NbVRh2Pt2Zn2 (C222) was studied in SevenNet-l3i5 (machine-learned potential), where its formation energy equals -0.51 eV per atom.
LaAg₃Ga (Cm) was studied in rev-vdW-DF2 (remark: doubtful: it includes the strain energy of another functional's geometry), where its formation energy equals -0.27 eV per atom.
SrMgCu₂Si₂ (P3̄m1) was studied in PET-OMAD-S (machine-learned potential), where its formation energy equals -0.32 eV per atom.
PtSiS3 (C2/m) was studied in rev-vdW-DF2 (remark: doubtful: it includes the strain energy of another functional's geometry), where its formation energy equals -0.61 eV per atom.
Sn₃Te₂I₂ (C2/m) was studied in r²SCAN (remark: doubtful: it includes the strain energy of another functional's geometry), where its formation energy equals -0.43 eV per atom.
In₃Al₂NAs₄ (Imm2) was studied in HSE (remark: doubtful: it includes the strain energy of another functional's geometry), where its formation energy equals -0.42 eV per atom.
Within r²SCAN, IrRuCu2Al4 (Cmm2) is found to have a formation energy of -0.64 eV per atom.
Within RPA@r2SCAN, SrK₂S₂ (P3̄m1) is found to have a formation energy of -1.70 eV per atom.
Within PET-OMat-S (machine-learned potential), NaPbSeCl (R3m) is found to have a formation energy of -1.18 eV per atom.
HgTe (P42/mnm) was studied in MACE-MPA-0 (machine-learned potential), where its formation energy equals -0.15 eV per atom. When HgTe (F-43m) is measured, the formation enthalpy is -33.9 kJ/mol (298 K).
Within r2SCAN-L, HfNb₂TaC₄ (Pmmm) is found to have a formation energy of -0.80 eV per atom.
Within r2SCAN+D3(BJ), Na₂InGaSe₄ (I4̄) (remark: doubtful: it includes the strain energy of another functional's geometry) is found to have a formation energy of -1.00 eV per atom.
VWSe3Te (P3m1) was studied in r2SCAN+D3(BJ)-ATM, where its formation energy equals -0.60 eV per atom.
Mg₂SiGeSe₆ (R3) was studied in BLYP, where its formation energy equals -0.51 eV per atom.
Hf₂ZrC₂ (R3̄m) was studied in GGA-PBEsol, where its formation energy equals -0.82 eV per atom.
CsIrTe₂ (P6₃/mmc) was studied in r²SCAN, where its formation energy equals -0.62 eV per atom.